Task: estimate the PBEsol result for Pb₂Zr₃O₈ (C2/m, monoclinic).
Answer: volume 15.6 Å³ per atom

Q: What does r²SCAN give for layered perovskite strontium pyroniobate (Cmc2₁, orthorhombic) ([100] axis strained uniaxially by -1%)?
A: The mean electron effective mass is 1.13 electron masses.